When the (10-10) surface of Sc2BiTe in P63/mmc is calculated with r2SCAN+rVV10, the surface energy σ is 0.84 J/m^2.

We ran r²SCAN on Sr7GaTi6Ir2O24 in P1 and found that its heat of formation is -2.94 eV atom⁻¹.

When the (210) surface of Nd2Tc2O7 in Fd-3m is calculated with r²SCAN (remark: may be polar), the surface energy σ is 1.82 J/m^2.

We ran r²SCAN on RbCo3O6 in C2/m and found that its cell volume per atom is 13.5 Å³ per atom.

When PdAg6 (0001) in R-3m is calculated with r²SCAN, the work function Φ is 4.01 eV.

When NiIrO4 in Cmmm is calculated with r2SCAN+U, the heat of formation is -1.00 eV atom⁻¹.

When the (10-10) surface of Rh2SnBi in P-6m2 is calculated with r²SCAN, the surface energy σ is 1.07 J/m^2.

When Sn6SiO8 in P63mc is calculated with DD-RSH-CAM with spin-orbit coupling, the calculated band gap Eg is 3.01 eV.

We ran r²SCAN on TiV3C (101) in Pnma and found that its work function Φ is 3.71 eV.

We ran r²SCAN on O as a dilute alloying solute in MgTa2N3 in P63/mcm and found that its enthalpy of solution of O substituting for N is -3.65 eV, its heat of solution of oxygen on the nitrogen sublattice at the solubility limit is 1.97 eV and its relaxation volume of O on the N site is 0.8 Å^3.

We ran HSE on BaAg2F4 in Pnma and found that its calculated lowest direct bandgap is 3.19 eV and its calculated SOC-corrected band gap is 3.14 eV.

We ran r2SCAN+U on BaAg2MnV2O8 in P-3 and found that its volumetric mass density is 5.43 g/cm3 and its decomposition energy (negative if stable) is 8 meV atom⁻¹.

We ran r²SCAN on Th4N3 in I4/mmm and found that its cell volume per atom is 19.5 Å³ per atom.

When Hf5Sn3B (11-20) in P63/mcm is calculated with r²SCAN, the work function Φ is 4.41 eV.

We ran r²SCAN on Ti2Ta3W in P-1 and found that its heat of formation is -0.01 eV atom⁻¹.

We ran the study of a defect (r2SCAN, along one configuration coordinate) on Sb_Te in paratellurite (tellurium dioxide) and found that its HR factor of the defect is 13.8 and its room-temperature linewidth of the acceptor emission band is 0.622 eV.